{"formula": "hydroxyl-terminated α-Al₂O₃(0001) at a bridging OH coverage of 15.3 nm⁻²", "case": "surface O atom (bonded to 2 Al, and to Mo of the adsorbate; level with the adsorbate-free surface's top heavy atom; one of 3 alike) beside the adsorbed product of the step O-H* + (O)2MoF4* → (O)3MoF3* + HF (earlier: MoF6 binds at O-H and loses F as HF, then the grafted group loses F as HF to another O-H), coverage 0.73 per nm²", "xc": "r²SCAN+rVV10", "remark": "the product may have lower forms", "O-Al bond length (min) [Å]": 1.88, "maximum bond distance r_max(O–Al) [Å]": 2.05, "length of the O-Mo bond to the adsorbed species [Å]": 1.83}